Simulation summary

rigid-ion Morse (force field) predicts that zinc metasilicate (space group No. 12) (remark: doubtful: it relaxed to a cell whose proportions differ from the given one's by over 8%) has a lowest zone-centre optic mode frequency (negative when imaginary) of 101.3 cm^-1.
DFT-LDA predicts that Hf$_2$Zr$_2$C$_3$N (space group No. 166) (remark: doubtful: it includes the strain energy of another functional's geometry) has a formation energy of -1.3 eV atom⁻¹.
GGA-PBE predicts that CdPbTe$_2$ (space group No. 115) has a hole effective mass m$_h$* harmonically averaged over directions of 0.557 m_e.
PET-OMat-S (machine-learned potential) predicts that TiWO5 (space group Pm) (+2% biaxial strain in the (001) plane) has an atomic volume of 13 A^3/atom.
RPBE+SOC gives D022 TaAl3 (space group I4/mmm) (on the lattice of MoAl3) an average DOS within approximately ±0.2 eV of the Fermi level of 0.142 states/eV per atom.
revPBE gives LiCa$_4$GaAs$_4$ (space group No. 8) (+0.8% [001] uniaxial strain) a calculated min. direct gap of 0.308 eV.
PET-OMat-S (machine-learned potential) predicts that potassium hexachloromolybdate(IV) (space group No. 225) ((111)-plane biaxial strain: +2.25%, cell clamped out of plane) has an energy relative to the unstrained structure of 2.268 meV/atom and an average in-plane stress (σ$_{xx}$ + σ$_{yy}$)/2 (tensile > 0) of 0.538 GPa.
r2SCAN meta-GGA predicts that RuNiGe$_4$ (space group No. 166) ((11$\bar{2}$0) plane strained biaxially by +1%) has an average DOS within approximately ±0.2 eV of the Fermi level of 0.436 states/eV per atom.
WC+U gives vanadium(II) fluoride (space group No. 136) ((001) plane strained biaxially by -0.5%) a highest spin magnetic moment among all atomic sites of 2.473 μ_B.
GGA-PBEsol predicts that La2FeSnS6 (space group Fm-3m) has a magnetization M of 0.2 Bohr magnetons per atom.
HSE03 predicts that K5Cl4I (space group P4/mmm) has a calculated min. direct gap of 4.596 eV.
GGA-PBE gives GeHgSTe (space group No. 123) an average DOS within approximately ±0.2 eV of the Fermi level of 0.260 states/eV per atom and an average v$_F$ of 7.059 10⁵ m/s.
revTPSS gives Li2TaNbO6 (space group Fm-3m) a calculated min. direct gap of 1.920 eV.
EAM (force field) predicts that Pt$_2$Pd (space group No. 164) (remark: without LO-TO splitting) has a highest phonon wavenumber at q = 0 (without LO–TO splitting) of 177 cm^-1.
CHGNet 0.3.0 (machine-learned potential) gives K$_3$Cl$_2$Br (space group No. 164) ((0001) plane strained biaxially by +2%) a lowest zone-centre optic mode frequency (negative when imaginary) of 65.40 cm^-1.
Experiment gives CuInTe2 (chalcopyrite, I-42d) a band gap of 0.95 eV (298 K). DFT-LDA predicts that copper indium telluride (space group No. 123) has a calculated band gap E$_g$ of 0.0 eV.
GGA-PBEsol predicts that Cu$_2$ZnTiSe$_4$ (space group No. 121) has a hole effective mass m$_h$* harmonically averaged over directions of 1.722 m_e.
PW91 predicts that CdAl2Se2Te2 (space group P1) (remark: doubtful: it includes the strain energy of another functional's geometry) has a configurational energy relative to the ordered C2 structure containing 67% unlike pairs of 38.77 meV/atom.
GGA-PBEsol predicts that Sr$_2$BiNbS$_6$ (space group No. 123) (remark: doubtful: it includes the strain energy of another functional's geometry) has a formation energy of -1.1 eV atom⁻¹.
GGA-PBE gives GeBiInTe$_4$ (space group No. 3) an average DOS within approximately ±0.4 eV of the Fermi level of 0.223 states/eV per atom.
vdW-DF-cx gives InBaH3 (space group Pm-3m) a calculated band gap E$_g$ of 0.0 eV.
B3LYP gives Sr$_2$SnTiO$_6$ (space group No. 87) a calculated band gap E$_g$ of 5.0 eV.
r²SCAN+SOC gives HfZrNbN3 (space group P3m1) an atomic volume of 11 A^3/atom.
MACE-MPA-0 (machine-learned potential) predicts that MnFe$_5$Se$_6$ (space group No. 164) (remark: without LO-TO splitting) has a highest phonon wavenumber at q = 0 (without LO–TO splitting) of 167 cm^-1.
GGA-PBE gives TiV$_2$NbO$_8$ (space group No. 12) ((010) plane strained biaxially by -1%) a magnetization M of 0.2 Bohr magnetons per atom.
HSE06@PBE predicts that Ga$_2$AlP$_3$ (space group No. 36) ((100) plane strained biaxially by +0.8%) (remark: doubtful: the k-points may have missed a band edge, or a crossing of bands) has a calculated band gap E$_g$ of 2.3 eV.
SevenNet-0+D3(BJ) (machine-learned potential) gives Hf2SnO6 (space group P-3m1) a formation energy of -2.9 eV atom⁻¹.
SevenNet-0 (machine-learned potential) predicts that Y$_2$TaNbO$_8$ (space group No. 3) (+1.5% [010] uniaxial strain) has an energy relative to the unstrained structure of 0.839 meV/atom and an applied uniaxial stress (σ > 0 for tension) of 1.372 GPa.
GGA-PBEsol gives ZnHgSSe (space group No. 156) a formation energy of -0.4 eV atom⁻¹.
GFN1-xTB (tight binding) predicts that PbSi$_5$N$_8$ (space group No. 6) (remark: doubtful) has a hole effective mass m$_h$* harmonically averaged over directions of 2.049 m_e.
GGA-PBE gives Rh2O3(II)-type indium oxide an energy relative to the Ia$\bar{3}$ phase of 50.44 meV/atom.
SevenNet-0 (machine-learned potential) gives TaVC2 (space group P4/mmm) a lowest zone-centre optic mode frequency (negative when imaginary) of 125.8 cm^-1.